Calculated properties

r²SCAN run on low-density a-InGaZnO4 model with ρ = 5.24 g·cm⁻³, Ga atom (neighbours O at 1.92, 1.93, 2.03 and 2.15 Å; H at 1.59 Å; nearest metal Zn at 2.95 Å; 1.59 Å from the defect) at an O vacancy holding two H (charge 0; as two H on metals; the missing O was bonded to 2 Ga and 1 Zn; nearest metals Ga at 1.9 Å, Zn at 2.1 Å, Ga at 2.2 Å, In at 3.4 Å and Ga at 3.7 Å) (remark: such values missed their lab check; a learned potential made the glass; the sign means little, as η is near 1) finished: ⁷¹Ga QCC (C_Q) = 14.6 MHz, electric field gradient asymmetry parameter = 0.95